Computed values

PBEsol gives Hf3Ti3Mo2N8 (P2/m) (remark: doubtful: the cell and its end members may not have kept one structure) a ΔH_mix relative to Ti3MoN4 (R-3m) and Hf3MoN4 (R-3m) of 19.65 meV/atom.
PET-OMat-S (machine-learned potential) gives Hf5TiMo2N8 (P2/m) (remark: doubtful: the cell and its end members may not have kept one structure) a ΔH_mix relative to Ti3MoN4 (R-3m) and Hf3MoN4 (R-3m) of 1.691 meV/atom.